Relaxed structures from a DFT study of one Mo atom on free-standing monolayer 1H-MoTe2 with one Te vacancy in the upper face

They can include metastable forms and reference structures, such as a clean host or a free molecule. Learned potentials proposed many of the starting structures, and made any amorphous part.

A slab (Mo22Te41, net moment 4 μB), relaxed in r2SCAN+rVV10:
63
Lattice="15.928 3.0653 0 -10.6187 12.2614 0 0 0 18" pbc="T T F"
Mo -8.777 11.204 6.179
Te 5.249 15.309 8
Te -1.802 3.091 8.12
Te 3.527 12.233 8.139
Te 7.087 12.193 8.13
Te 1.766 3.028 8.16
Te 5.32 3.07 8.218
Te 8.844 3.059 8.222
Te 12.37 3.076 8.168
Te -3.546 6.125 8.202
Te -0.002 6.131 8.193
Te 3.533 6.096 8.223
Te 7.08 6.112 8.233
Te 10.61 6.121 8.213
Te 5.295 9.147 8.205
Te -5.294 9.182 8.184
Te -1.767 9.191 8.206
Te 1.77 9.181 8.206
Te 8.855 9.159 8.208
Te -7.09 12.292 8.19
Te -3.528 12.258 8.204
Te -0.007 12.253 8.193
Mo 5.347 13.333 9.831
Mo 1.604 0.946 9.882
Mo -0.013 4.045 9.944
Mo 14.249 4.119 9.851
Mo -7.097 10.206 9.941
Mo 5.313 1.023 9.994
Mo 3.515 4.03 10
Mo 7.078 4.072 10.028
Mo 10.625 4.084 9.998
Mo -5.318 7.148 9.996
Mo -1.775 7.141 9.996
Mo 1.764 7.137 10.004
Mo 5.301 7.124 10.02
Mo 8.854 7.143 10.021
Mo 12.401 7.136 9.987
Mo -3.548 10.214 9.996
Mo 0.004 10.216 9.998
Mo 3.551 10.216 9.982
Mo 7.069 10.193 9.983
Mo -1.767 13.271 10.007
Mo 1.786 13.281 9.955
Te 1.679 2.928 11.744
Te 12.525 3.084 11.71
Te -7.213 12.252 11.712
Te 7.025 12.331 11.725
Te 3.623 12.352 11.712
Te -1.72 2.979 11.755
Te 5.29 3.037 11.812
Te 8.875 3.05 11.811
Te -3.541 6.112 11.788
Te -0.007 6.08 11.771
Te 3.513 6.082 11.801
Te 7.079 6.119 11.821
Te 10.643 6.117 11.803
Te -5.344 9.208 11.772
Te -1.771 9.19 11.789
Te 1.783 9.201 11.789
Te 5.302 9.195 11.794
Te 8.835 9.207 11.799
Te -3.555 12.253 11.799
Te 0.035 12.272 11.783

A slab (Mo22Te41, net moment 4 μB), relaxed in r2SCAN+rVV10:
63
Lattice="15.928 3.0653 0 -10.6187 12.2614 0 0 0 18" pbc="T T F"
Mo -0.017 2.129 6.179
Te 5.341 15.28 7.996
Te 1.812 3.103 8.13
Te 3.52 12.217 8.121
Te -7.062 12.262 8.138
Te -1.805 3.033 8.192
Te 5.346 3.074 8.204
Te 8.868 3.073 8.223
Te 12.407 3.076 8.159
Te -3.557 6.138 8.202
Te -0.009 6.146 8.183
Te 7.081 6.137 8.232
Te 10.594 6.134 8.216
Te 3.556 6.152 8.208
Te -5.313 9.19 8.192
Te -1.781 9.195 8.206
Te 1.764 9.189 8.201
Te 5.309 9.19 8.212
Te 8.842 9.192 8.222
Te 7.064 12.238 8.169
Te -3.541 12.264 8.205
Te -0.014 12.255 8.192
Mo 1.694 1.025 9.83
Mo 14.292 3.97 9.882
Mo 0.006 4.073 9.94
Mo 1.796 13.289 9.943
Mo 5.223 13.346 9.852
Mo 5.291 1.029 9.981
Mo 3.553 4.087 9.983
Mo 7.094 4.091 10.019
Mo 10.666 4.092 9.999
Mo -1.777 7.14 9.995
Mo 1.765 7.144 9.995
Mo -5.313 7.157 10.006
Mo 5.302 7.159 10.021
Mo 8.848 7.155 10.027
Mo 12.37 7.152 9.992
Mo -7.099 10.23 9.954
Mo -3.555 10.218 9.997
Mo -0.001 10.214 9.995
Mo 3.534 10.232 9.986
Mo 7.064 10.222 9.998
Mo -1.768 13.281 10.003
Te -1.71 2.948 11.709
Te 1.723 2.979 11.724
Te 12.536 3.05 11.746
Te -7.213 12.285 11.711
Te 6.981 12.368 11.71
Te 5.3 3.056 11.794
Te 8.891 3.063 11.799
Te -3.539 6.117 11.799
Te -0.006 6.09 11.771
Te 3.524 6.11 11.799
Te 7.076 6.133 11.821
Te 10.639 6.125 11.811
Te -5.35 9.218 11.782
Te -1.778 9.193 11.788
Te 1.773 9.2 11.788
Te 5.295 9.22 11.803
Te 8.836 9.223 11.81
Te -3.565 12.266 11.788
Te 0.032 12.275 11.771
Te 3.575 12.344 11.753

A slab (Mo22Te41), relaxed in r2SCAN+rVV10:
63
Lattice="15.928 3.0653 0 -10.6187 12.2614 0 0 0 18" pbc="T T F"
Te 12.188 2.982 7.07
Te -6.899 12.176 7.081
Te -1.788 3.099 7.237
Te 1.791 3.113 7.225
Te -3.479 12.2 7.248
Te 8.77 3.043 7.253
Te 5.307 3.05 7.282
Te -3.545 6.084 7.325
Te 0.016 6.105 7.323
Te 3.556 6.123 7.342
Te 10.578 6.132 7.294
Te 7.052 6.158 7.307
Te -5.283 9.147 7.305
Te -1.745 9.125 7.308
Te 1.794 9.175 7.325
Te 8.83 9.217 7.314
Te -0.002 12.199 7.295
Te 3.56 12.308 7.304
Te 7.058 12.313 7.305
Te -0.005 0.113 7.382
Te 5.306 9.243 7.355
Mo 2.106 1.004 8.91
Mo 13.8 4.045 8.909
Mo 10.549 4.041 9.033
Mo -7.049 10.27 9.05
Mo -5.249 13.224 9.033
Mo 1.739 13.338 9.044
Mo 3.535 4.026 9.094
Mo 0.011 4.061 9.109
Mo 7.056 4.087 9.083
Mo -5.309 7.114 9.115
Mo -1.759 7.087 9.122
Mo 1.771 7.127 9.132
Mo 12.38 7.079 9.091
Mo 5.311 7.17 9.129
Mo 8.821 7.167 9.104
Mo -3.504 10.187 9.084
Mo 0.008 10.163 9.109
Mo 3.516 10.274 9.12
Mo 7.101 10.283 9.117
Mo -1.78 13.262 9.064
Mo 5.307 13.386 9.099
Mo -0.016 0.735 10.07
Te -1.748 2.927 10.888
Te 1.752 2.936 10.898
Te 5.323 3.003 10.858
Te 8.817 3.041 10.867
Te 12.308 3.046 10.884
Te -3.544 6.057 10.902
Te 0.011 6.084 10.93
Te 3.551 6.087 10.903
Te 7.07 6.125 10.906
Te 10.581 6.078 10.859
Te -5.308 9.194 10.861
Te -1.765 9.151 10.904
Te 1.784 9.197 10.922
Te 8.834 9.211 10.919
Te 5.309 9.257 10.901
Te -7.015 12.246 10.877
Te -3.513 12.23 10.874
Te 0.006 12.253 10.851
Te 3.543 12.403 10.887
Te 7.071 12.404 10.888

A slab (Mo22Te41, net moment 2 μB), relaxed in r2SCAN+rVV10:
63
Lattice="15.928 3.0653 0 -10.6187 12.2614 0 0 0 18" pbc="T T F"
Te -10.513 12.172 7.005
Te 7.211 12.13 7.089
Te -6.951 12.164 7.088
Te -1.806 3.185 7.237
Te 0.012 6.287 7.212
Te -5.242 9.125 7.23
Te -0.144 12.191 7.21
Te 8.77 3.033 7.33
Te 12.242 3.02 7.254
Te 5.225 3.054 7.297
Te -3.512 6.135 7.297
Te 3.494 6.124 7.343
Te 7.026 6.105 7.334
Te 10.601 6.101 7.283
Te 8.85 9.128 7.3
Te -1.777 9.21 7.299
Te 5.271 9.201 7.305
Te 1.774 9.251 7.331
Te -3.575 12.254 7.287
Te 1.671 3.005 7.364
Te 3.527 12.355 7.363
Mo 1.932 0.646 8.912
Mo 5.699 13.279 8.91
Mo -0.407 1.742 9.001
Mo -7.036 10.156 8.982
Mo 3.59 14.784 9.007
Mo 3.482 4.049 9.106
Mo 6.987 4.042 9.116
Mo 10.534 4.108 9.106
Mo -0.11 4.394 9.071
Mo -5.3 7.135 9.07
Mo 8.838 7.101 9.105
Mo -1.739 7.187 9.099
Mo 1.731 7.197 9.122
Mo 5.27 7.171 9.122
Mo 12.318 7.163 9.093
Mo -3.571 10.209 9.075
Mo 7.074 10.229 9.056
Mo -0.032 10.251 9.111
Mo 3.549 10.269 9.105
Mo -5.391 13.245 9.062
Mo -1.818 13.214 9.106
Mo 1.433 13.213 9.077
Te 1.581 2.827 10.726
Te 3.643 12.524 10.732
Te 5.209 3.007 10.902
Te 8.783 3.028 10.89
Te -1.805 3.088 10.876
Te 12.334 3.068 10.876
Te -3.537 6.14 10.879
Te 3.485 6.104 10.901
Te 7.035 6.107 10.899
Te 10.598 6.118 10.921
Te -5.318 9.163 10.854
Te -1.807 9.215 10.893
Te 5.306 9.246 10.894
Te 8.834 9.181 10.857
Te 1.78 9.272 10.905
Te -7.12 12.122 10.886
Te -3.624 12.243 10.879
Te 7.161 12.282 10.88
Te -0.009 6.244 10.986
Te -0.118 12.218 10.995

A slab (Mo22Te41), relaxed in r2SCAN+rVV10:
63
Lattice="15.928 3.0653 0 -10.6187 12.2614 0 0 0 18" pbc="T T F"
Te 1.648 2.989 7.111
Te 5.254 3.037 7.098
Te -1.791 3.128 7.125
Te 8.878 3.099 7.096
Te 12.506 3.118 7.102
Te -0.001 6.135 7.138
Te 3.531 6.113 7.08
Te 7.086 6.128 7.093
Te -3.527 6.171 7.125
Te 10.663 6.175 7.142
Te -5.306 9.208 7.148
Te -1.734 9.225 7.096
Te 1.834 9.233 7.097
Te 5.372 9.193 7.139
Te 8.884 9.183 7.132
Te -7.206 12.197 7.114
Te 7.135 12.204 7.115
Te -3.55 12.276 7.078
Te 0.032 12.298 7.071
Te 3.646 12.356 7.112
Mo 4.68 14.948 7.93
Mo 1.679 0.972 8.901
Mo 3.469 4.076 8.882
Mo 7.06 4.082 8.87
Mo 10.67 4.115 8.907
Mo 5.308 7.125 8.895
Mo 8.858 7.135 8.917
Mo -5.287 7.157 8.935
Mo -1.763 7.2 8.915
Mo 1.8 7.175 8.884
Mo -3.498 10.255 8.891
Mo 0.05 10.263 8.877
Mo 3.606 10.251 8.908
Mo -5.348 13.237 8.879
Mo -1.752 13.3 8.868
Mo 1.783 13.311 8.892
Mo -0.061 4.088 8.95
Mo -3.52 4.172 8.967
Mo -7.112 10.165 8.955
Mo 7.151 10.184 8.965
Mo 14 4.387 9.093
Mo 5.527 12.997 9.091
Te 5.268 3.042 10.645
Te 5.212 15.268 10.619
Te 1.734 3.023 10.696
Te 8.844 3.086 10.658
Te 3.528 6.107 10.684
Te 7.066 6.097 10.692
Te 10.63 6.138 10.717
Te 0.027 6.181 10.694
Te 8.906 9.142 10.745
Te -5.255 9.227 10.704
Te 1.812 9.218 10.674
Te 5.326 9.163 10.704
Te -1.722 9.255 10.69
Te -7.131 12.257 10.695
Te -3.536 12.296 10.675
Te 0.012 12.291 10.677
Te 12.33 3.062 10.778
Te -3.518 6.216 10.751
Te 3.518 12.233 10.761
Te -1.788 3.265 10.919
Te 7.251 12.132 10.929

A slab (Mo22Te41, net moment 2 μB), relaxed in r2SCAN+rVV10:
63
Lattice="15.928 3.0653 0 -10.6187 12.2614 0 0 0 18" pbc="T T F"
Te -6.93 12.142 7.035
Te 5.353 15.253 7.127
Te 8.705 2.971 7.172
Te 12.316 2.961 7.234
Te -1.737 3.27 7.174
Te -3.491 6.266 7.169
Te 0.055 6.308 7.192
Te -5.267 9.137 7.236
Te -3.543 12.214 7.242
Te -0.041 12.242 7.245
Te 7.154 12.17 7.158
Te 3.606 12.268 7.246
Te 1.706 2.997 7.311
Te 5.261 3.033 7.28
Te 3.549 6.112 7.295
Te 7.101 6.091 7.296
Te 8.901 9.126 7.266
Te -1.729 9.23 7.255
Te 1.837 9.245 7.294
Te 5.355 9.169 7.294
Te 10.725 6.046 7.376
Mo 2.002 0.702 8.875
Mo 5.521 13.281 8.923
Mo -0.306 1.825 8.987
Mo 12.76 4.915 9.041
Mo -7.051 10.192 8.974
Mo -3.528 10.188 9.043
Mo -5.349 13.203 9.022
Mo 1.747 13.18 9.035
Mo 10.377 3.782 9.064
Mo 3.5 4.048 9.065
Mo 7.062 4.025 9.075
Mo -3.417 4.43 9.07
Mo -0.033 4.425 9.059
Mo -5.258 7.108 9.057
Mo 5.33 7.115 9.088
Mo 8.874 7.118 9.08
Mo -1.736 7.202 9.07
Mo 1.797 7.188 9.085
Mo 0.012 10.235 9.067
Mo 7.161 10.207 9.055
Mo 3.617 10.25 9.069
Mo -1.839 13.264 9.061
Te 1.645 2.836 10.733
Te 5.244 2.991 10.838
Te 12.372 2.957 10.836
Te 10.739 6.036 10.76
Te -5.322 9.18 10.813
Te -3.59 12.214 10.845
Te 7.135 12.301 10.836
Te 3.697 12.395 10.777
Te -1.708 3.205 10.926
Te 3.539 6.088 10.872
Te 7.106 6.083 10.871
Te -1.75 9.244 10.866
Te 5.367 9.201 10.857
Te 8.894 9.16 10.865
Te 1.837 9.267 10.862
Te -7.096 12.144 10.872
Te -0.024 12.26 10.865
Te 8.714 2.958 10.965
Te -3.501 6.275 10.965
Te 0.044 6.291 10.952

A slab (Mo22Te41, net moment 2 μB), relaxed in r2SCAN+rVV10:
63
Lattice="15.928 3.0653 0 -10.6187 12.2614 0 0 0 18" pbc="T T F"
Te 2.102 2.75 6.78
Te -1.894 3.086 7.126
Te -6.798 12.065 7.065
Te 5.405 2.978 7.244
Te 3.48 6.122 7.174
Te 7.041 6.143 7.241
Te 8.834 9.214 7.243
Te -3.394 12.225 7.245
Te 7.117 12.33 7.216
Te 3.57 12.376 7.23
Te 8.867 3.079 7.27
Te 12.368 3.155 7.322
Te -0.099 6.091 7.341
Te -5.24 9.152 7.323
Te -1.743 9.191 7.263
Te 1.755 9.192 7.266
Te 5.295 9.248 7.27
Te 0.068 12.294 7.338
Te -3.549 6.129 7.351
Te 10.563 6.146 7.365
Mo 0.217 1.993 8.464
Mo 3.526 4.049 8.897
Mo 2.377 0.895 8.951
Mo 7.092 4.097 9.047
Mo 1.746 7.107 9.042
Mo 5.239 7.133 9.008
Mo 3.503 10.297 9.033
Mo 7.117 10.282 9.04
Mo -5.192 13.147 9.032
Mo 10.548 4.067 9.14
Mo -5.346 7.111 9.1
Mo -1.8 7.236 9.141
Mo 8.745 7.212 9.073
Mo -7.043 10.244 9.053
Mo -3.445 10.234 9.088
Mo -0.001 10.19 9.08
Mo 5.369 13.213 9.055
Mo -1.746 13.322 9.09
Mo 1.856 13.384 9.093
Mo 13.8 4.401 9.243
Mo 12.358 7.156 9.165
Mo -0.502 4.209 9.267
Te 0.044 0.117 10.512
Te 1.678 3.053 10.584
Te 5.262 3.022 10.737
Te 3.503 6.037 10.784
Te 6.983 6.145 10.842
Te -5.278 9.196 10.841
Te 1.802 9.181 10.832
Te 5.285 9.216 10.776
Te 0.061 12.277 10.84
Te 8.773 3.074 10.919
Te -3.588 6.181 10.922
Te 10.483 6.167 10.882
Te 8.783 9.221 10.897
Te -1.744 9.252 10.944
Te -3.453 12.255 10.901
Te 3.589 12.302 10.884
Te 7.107 12.295 10.874
Te 12.28 3.052 11.031
Te -0.025 6.256 10.989
Te -6.895 12.181 10.996
Te -2.042 3.177 11.22

A slab (Mo22Te41, net moment 2 μB), relaxed in r2SCAN+rVV10:
63
Lattice="15.928 3.0653 0 -10.6187 12.2614 0 0 0 18" pbc="T T F"
Te 1.991 2.931 7.018
Te 10.467 6.022 7.139
Te -1.744 9.335 7.138
Te -10.539 12.259 7.055
Te -1.786 2.955 7.239
Te 12.398 3.059 7.2
Te -5.264 9.147 7.242
Te -7.003 12.188 7.163
Te -3.524 12.249 7.248
Te 7.074 12.233 7.227
Te 0.043 12.264 7.241
Te 3.612 12.273 7.212
Te 5.366 3.042 7.268
Te 8.859 3.009 7.253
Te -3.506 6.093 7.314
Te 3.57 6.088 7.254
Te 7.067 6.105 7.279
Te 0.056 6.167 7.298
Te 1.809 9.214 7.275
Te 5.316 9.169 7.277
Te 8.851 9.158 7.269
Mo 1.824 0.929 8.892
Mo 14.268 3.881 8.934
Mo 5.339 13.429 8.945
Mo 0.469 3.657 8.999
Mo 3.553 4.025 9.043
Mo 10.615 4.055 9.043
Mo -7.053 10.185 8.997
Mo -3.5 10.211 9.046
Mo 3.576 10.263 9.05
Mo -5.312 13.238 9.029
Mo -1.745 13.244 9.05
Mo 1.831 13.293 9.003
Mo 7.13 4.053 9.066
Mo -1.65 4.978 9.053
Mo 12.057 6.854 9.052
Mo -5.329 7.135 9.059
Mo 5.299 7.108 9.074
Mo 8.848 7.108 9.072
Mo 1.883 7.162 9.063
Mo -1.703 7.538 9.064
Mo 0 10.24 9.051
Mo 7.083 10.193 9.051
Te -1.724 2.854 10.763
Te 5.344 3.016 10.833
Te 12.502 3.032 10.813
Te -3.504 6.086 10.809
Te 0.048 6.162 10.817
Te -5.304 9.183 10.828
Te 1.812 9.233 10.838
Te -7.134 12.186 10.793
Te -3.549 12.254 10.839
Te 0.078 12.286 10.828
Te 7.043 12.341 10.782
Te 3.643 12.39 10.808
Te 8.884 3 10.858
Te 3.554 6.061 10.872
Te 7.068 6.098 10.867
Te 5.313 9.194 10.852
Te 8.845 9.183 10.859
Te 1.922 2.814 10.963
Te 10.491 6.006 10.982
Te -1.748 9.356 10.969

A slab (Mo22Te41), relaxed in r2SCAN+rVV10:
63
Lattice="15.928 3.0653 0 -10.6187 12.2614 0 0 0 18" pbc="T T F"
Te -1.614 2.486 6.456
Te 2.259 3.074 6.685
Te -6.904 12.124 7.169
Te 3.598 6.253 7.335
Te 7.154 12.192 7.307
Te 3.532 12.264 7.304
Te 5.413 3.027 7.448
Te 1.771 9.217 7.435
Te -3.426 12.178 7.415
Te -0.013 12.214 7.43
Te 12.271 2.993 7.483
Te 8.854 3.052 7.482
Te 7.207 6.129 7.515
Te -1.713 9.129 7.466
Te 5.402 9.218 7.483
Te 0.106 5.982 7.581
Te -5.226 9.069 7.565
Te 9.023 9.104 7.563
Te 10.778 6.072 7.678
Te -3.277 5.81 7.91
Mo 0.127 3.271 8.216
Mo 2.22 1.302 8.841
Mo 3.411 4.151 9.007
Mo 13.455 4.945 9.02
Te -0.151 0.267 9.129
Mo 5.36 12.971 9.142
Mo -5.266 13.128 9.136
Mo 5.345 7.114 9.217
Mo -7.154 10.269 9.159
Mo 3.542 10.277 9.199
Mo 1.786 13.134 9.21
Mo 7.111 4.064 9.285
Mo 1.904 7.223 9.251
Mo -3.438 10.209 9.282
Mo 0.009 10.226 9.281
Mo 7.222 10.247 9.257
Mo -1.747 13.271 9.267
Mo 10.473 4.04 9.399
Mo -5.239 7.066 9.427
Mo 8.894 7.114 9.434
Mo -1.598 7.345 9.461
Mo -1.303 4.669 9.716
Mo 12.086 6.947 9.858
Te 1.444 3.195 10.633
Te 5.136 3.013 10.847
Te 12.487 3.053 10.881
Te -7.179 12.35 10.913
Te 3.561 6.058 10.972
Te 5.346 9.211 10.963
Te -5.35 9.28 11.003
Te -3.56 12.261 11.044
Te 6.989 6.09 11.105
Te 1.849 9.259 11.054
Te 0.034 12.274 11.074
Te 3.588 12.29 11.051
Te 7.108 12.313 11.055
Te 8.732 2.964 11.158
Te 8.867 9.207 11.176
Te -1.724 9.344 11.209
Te -3.441 6.223 11.31
Te 0.15 6.338 11.279
Te -1.969 2.853 11.544
Te 10.292 5.946 11.491

A slab (Mo22Te41, net moment 2 μB), relaxed in r2SCAN+rVV10:
63
Lattice="15.928 3.0653 0 -10.6187 12.2614 0 0 0 18" pbc="T T F"
Te -1.828 3.237 7.044
Te 7.219 12.109 7.042
Te 3.486 6.26 7.114
Te -3.492 12.179 7.112
Te -0.118 12.214 7.082
Te 8.752 3.029 7.212
Te 12.374 3.107 7.23
Te 1.591 3.222 7.199
Te 7 6.043 7.216
Te -3.557 6.128 7.191
Te 10.575 6.103 7.205
Te -0.018 6.236 7.186
Te -5.232 9.122 7.196
Te 8.855 9.111 7.214
Te -1.759 9.178 7.19
Te 5.318 9.173 7.212
Te 1.755 9.264 7.194
Te -7.046 12.044 7.207
Te 3.602 12.271 7.214
Te 5.057 2.942 7.306
Te 0.561 0.326 9.001
Mo 2.996 1.748 9
Mo 6.952 3.996 9
Mo 10.515 4.077 9
Mo -0.218 4.242 9
Mo 3.331 4.391 9
Mo 13.993 4.567 9
Mo -5.29 7.105 9
Mo 5.254 7.127 9
Mo 8.797 7.072 9
Mo -1.789 7.171 9
Mo 1.765 7.242 9
Mo 12.346 7.165 9
Mo -7.056 9.956 9
Mo -3.481 10.212 9
Mo 3.541 10.192 9
Mo 7.104 10.165 9
Mo -0.029 10.253 9
Mo 5.673 12.914 9
Mo -5.169 12.991 9
Mo 1.448 13.103 9
Mo -1.811 13.228 9
Mo 3.601 14.345 9
Te 5.057 2.942 10.694
Te 8.752 3.028 10.788
Te 12.374 3.107 10.77
Te 1.591 3.222 10.8
Te 6.999 6.043 10.785
Te -3.557 6.129 10.809
Te 10.575 6.103 10.795
Te -0.018 6.236 10.814
Te -5.232 9.123 10.804
Te 8.855 9.111 10.787
Te -1.759 9.178 10.81
Te 5.318 9.173 10.788
Te 1.755 9.264 10.806
Te -7.046 12.044 10.792
Te 3.602 12.271 10.786
Te 3.486 6.26 10.886
Te -3.492 12.179 10.888
Te -0.118 12.214 10.918
Te -1.828 3.238 10.957
Te 7.219 12.109 10.958

A slab (Mo22Te41), relaxed in r2SCAN+rVV10:
63
Lattice="15.928 3.0653 0 -10.6187 12.2614 0 0 0 18" pbc="T T F"
Te 3.962 12.692 6.456
Te 12.135 3.49 6.686
Te -1.739 3.291 7.169
Te 8.712 3.061 7.336
Te 1.791 3.171 7.307
Te -7.077 12.259 7.304
Te 10.597 6.245 7.449
Te -3.526 6.275 7.415
Te -5.263 9.214 7.431
Te -3.559 12.258 7.435
Te 5.243 3.14 7.484
Te 7.015 6.247 7.516
Te 8.856 9.213 7.482
Te -1.741 9.284 7.466
Te 7.199 12.202 7.482
Te 0.067 6.271 7.566
Te 3.53 6.333 7.563
Te 0.074 12.433 7.582
Te 5.28 9.368 7.678
Te 1.916 9.59 7.911
Mo 2.411 13.807 8.217
Mo 13.69 4.342 8.841
Mo 10.627 3.949 9.008
Mo 4.918 12.254 9.02
Mo 2.017 1.229 9.142
Mo -3.428 4.207 9.136
Te 5.154 15.069 9.127
Mo -0.008 4.001 9.16
Mo 7.093 4.142 9.219
Mo -6.96 10.313 9.211
Mo -5.362 13.26 9.2
Mo 3.441 4.202 9.257
Mo -5.312 7.184 9.267
Mo -1.815 7.25 9.282
Mo 8.85 7.198 9.286
Mo -3.551 10.228 9.281
Mo -1.9 13.37 9.252
Mo 5.318 7.216 9.435
Mo 1.808 7.262 9.427
Mo 7.191 10.122 9.399
Mo -0.254 10.276 9.462
Mo 1.917 11.87 9.716
Mo 3.869 10.066 9.858
Te 12.439 2.725 10.634
Te 10.748 6.013 10.847
Te -1.798 2.94 10.914
Te 7.039 12.36 10.881
Te 5.276 3.095 10.964
Te 8.9 3.126 10.973
Te -3.531 6.118 11.044
Te -0.054 6.059 11.003
Te 1.709 3.069 11.057
Te 7.157 6.079 11.106
Te -5.338 9.225 11.073
Te -7.128 12.294 11.052
Te -3.634 12.304 11.056
Te 3.519 6.146 11.177
Te -1.921 9.167 11.21
Te 8.993 9.151 11.159
Te 1.641 9.241 11.31
Te -0.256 12.293 11.279
Te 5.631 9.011 11.492
Te 3.823 12.202 11.544

A slab (Mo22Te41), relaxed in r2SCAN+rVV10:
63
Lattice="15.928 3.0653 0 -10.6187 12.2614 0 0 0 18" pbc="T T F"
Te -1.788 3.266 7.08
Te 7.249 12.133 7.071
Te 12.334 3.062 7.225
Te -3.519 6.216 7.249
Te 3.517 12.23 7.235
Te 1.733 3.023 7.305
Te 8.846 3.087 7.341
Te 3.529 6.107 7.314
Te 7.067 6.097 7.308
Te 10.631 6.138 7.283
Te 0.027 6.181 7.306
Te 8.906 9.142 7.254
Te -5.255 9.228 7.296
Te 1.811 9.217 7.325
Te 5.327 9.163 7.295
Te -1.723 9.255 7.308
Te -7.131 12.258 7.304
Te -3.536 12.296 7.325
Te 0.013 12.291 7.322
Te 5.268 3.042 7.355
Te 5.212 15.267 7.381
Mo 14.004 4.39 8.909
Mo 5.522 12.996 8.909
Mo -0.062 4.088 9.05
Mo -3.52 4.171 9.033
Mo -7.113 10.167 9.044
Mo 7.151 10.184 9.034
Mo 1.68 0.971 9.098
Mo 3.469 4.076 9.117
Mo 7.061 4.082 9.13
Mo 10.671 4.116 9.093
Mo 5.308 7.124 9.104
Mo 8.858 7.135 9.083
Mo -5.288 7.157 9.064
Mo -1.763 7.201 9.084
Mo 1.801 7.175 9.116
Mo -3.497 10.255 9.109
Mo 0.049 10.263 9.122
Mo 3.605 10.251 9.091
Mo -5.348 13.238 9.12
Mo -1.75 13.301 9.132
Mo 1.785 13.307 9.108
Mo 4.678 14.949 10.069
Te 1.648 2.989 10.888
Te 5.254 3.038 10.901
Te -1.791 3.13 10.877
Te 8.88 3.1 10.903
Te 12.507 3.116 10.896
Te -0.001 6.135 10.861
Te 3.531 6.113 10.919
Te 7.087 6.128 10.906
Te -3.528 6.171 10.874
Te 10.663 6.176 10.858
Te -5.307 9.209 10.851
Te -1.735 9.225 10.904
Te 1.834 9.232 10.902
Te 5.372 9.193 10.86
Te 8.884 9.183 10.868
Te -7.205 12.197 10.886
Te 7.134 12.205 10.883
Te -3.549 12.277 10.921
Te 0.033 12.297 10.929
Te 3.646 12.352 10.89

A slab (Mo22Te41), relaxed in r2SCAN+rVV10:
63
Lattice="15.928 3.0653 0 -10.6187 12.2614 0 0 0 18" pbc="T T F"
Te -1.751 2.929 7.11
Te 1.748 2.934 7.108
Te 5.323 3.003 7.143
Te 8.817 3.042 7.133
Te 12.311 3.048 7.121
Te -3.544 6.058 7.1
Te 0.01 6.084 7.072
Te 3.55 6.085 7.097
Te 7.069 6.125 7.095
Te 10.581 6.079 7.142
Te -5.307 9.194 7.14
Te -1.765 9.152 7.096
Te 1.785 9.196 7.08
Te 8.834 9.211 7.081
Te 5.31 9.257 7.1
Te -7.014 12.245 7.122
Te -3.512 12.231 7.127
Te 3.544 12.402 7.113
Te 7.071 12.405 7.115
Te 0.007 12.253 7.151
Mo -0.012 0.734 7.932
Mo 3.535 4.026 8.908
Mo 0.004 4.062 8.893
Mo 7.056 4.086 8.918
Mo -5.309 7.114 8.886
Mo -1.759 7.089 8.879
Mo 1.772 7.125 8.869
Mo 12.381 7.08 8.911
Mo 5.309 7.169 8.872
Mo 8.821 7.168 8.897
Mo -3.503 10.187 8.917
Mo 0.008 10.163 8.893
Mo 3.517 10.274 8.881
Mo 7.102 10.283 8.884
Mo -1.779 13.264 8.937
Mo 5.304 13.387 8.903
Mo 10.549 4.042 8.968
Mo -7.047 10.272 8.952
Mo -5.249 13.224 8.968
Mo 1.741 13.337 8.957
Mo 2.109 0.997 9.092
Mo 13.803 4.053 9.093
Te -0.005 0.114 10.621
Te 5.306 9.242 10.646
Te 8.771 3.043 10.748
Te 5.306 3.05 10.719
Te -3.545 6.086 10.676
Te 0.015 6.105 10.679
Te 3.555 6.121 10.66
Te 10.577 6.133 10.706
Te 7.052 6.157 10.693
Te -5.282 9.147 10.696
Te -1.745 9.127 10.694
Te 1.795 9.174 10.675
Te 8.83 9.217 10.688
Te -0.002 12.199 10.706
Te 3.56 12.307 10.698
Te 7.058 12.314 10.695
Te -1.79 3.103 10.77
Te 1.789 3.111 10.773
Te -3.478 12.2 10.752
Te 12.191 2.983 10.928
Te -6.897 12.175 10.923

A slab (Mo22Te41, net moment 2 μB), relaxed in r2SCAN+rVV10:
63
Lattice="15.928 3.0653 0 -10.6187 12.2614 0 0 0 18" pbc="T T F"
Te 12.151 2.938 6.986
Te -6.856 12.129 6.985
Te 5.293 3.065 7.236
Te 8.766 3.062 7.222
Te 0.012 6.231 7.219
Te -5.266 9.133 7.239
Te -3.483 12.229 7.213
Te -0.019 12.195 7.233
Te 5.305 15.315 7.16
Te -1.802 3.09 7.297
Te 1.789 3.095 7.298
Te -3.523 6.115 7.284
Te 10.576 6.142 7.258
Te 3.532 6.155 7.309
Te 7.038 6.162 7.282
Te -1.76 9.165 7.277
Te 1.803 9.208 7.302
Te 5.308 9.235 7.304
Te 8.833 9.214 7.287
Te 3.564 12.291 7.252
Te 7.057 12.29 7.261
Mo 2.209 0.843 8.861
Mo 13.7 3.912 8.865
Mo 10.561 4.049 8.995
Mo 7.037 4.083 9.047
Mo -7.025 10.244 8.984
Mo -3.533 10.213 9.04
Mo -5.269 13.244 8.99
Mo -1.764 13.277 9.022
Mo 1.728 13.31 8.982
Mo 5.299 13.426 9.001
Mo -0.009 1.841 9.116
Mo 3.574 4.085 9.07
Mo -0.002 4.39 9.126
Mo -5.289 7.131 9.074
Mo -1.752 7.136 9.099
Mo 12.34 7.147 9.067
Mo 1.753 7.169 9.112
Mo 5.29 7.191 9.098
Mo 8.819 7.159 9.069
Mo 0 10.194 9.073
Mo 3.548 10.286 9.088
Mo 7.081 10.271 9.081
Te -1.817 2.933 10.844
Te 1.799 2.93 10.844
Te 5.314 3.009 10.837
Te 8.819 3.057 10.822
Te 10.578 6.085 10.833
Te -5.311 9.192 10.827
Te -3.518 12.261 10.822
Te 0.006 12.263 10.82
Te 3.56 12.431 10.818
Te 7.062 12.419 10.802
Te 12.291 3.008 10.879
Te -3.541 6.098 10.883
Te 3.537 6.119 10.885
Te 7.057 6.128 10.865
Te -1.787 9.207 10.866
Te 1.794 9.247 10.886
Te 8.84 9.215 10.871
Te 5.313 9.258 10.886
Te -6.995 12.2 10.874
Te 0.003 6.243 11.015
